Within vdW-DF2, OH/(2×1)-O/W(110) with half a monolayer of threefold-site O (adsorbed without dissociation, 0.88/nm²) is found to have a shortest bond from adsorbate O to surface W of 2.18 Å.